DFT (r2SCAN) gives Ca2LaIrO6 [P2_1/c, no. 14] an elastic tensor component C11 of 197 GPa, an elastic tensor component C12 of 119 GPa, an elastic tensor component C13 of 85.3 GPa, an elastic tensor component C22 of 216 GPa, an elastic tensor component C23 of 67.8 GPa and an elastic tensor component C33 of 203 GPa.